Calculated properties

CuScS2 (P3m1, No. 156), Mg on the Cu site, defect formation energy minimized over growth conditions
functional: r²SCAN with HSE06 band edges
defect formation energy at mid-gap: 0.95 eV

HfS3 (P2_1/m, No. 11), Br on the S site, 2e position (0.74, 0.25, 0.45), grown under conditions most conducive to this defect
functional: r²SCAN+rVV10 with HSE06 band edges
remark: further charges may be stable
defect formation energy at mid-gap: 1.34 eV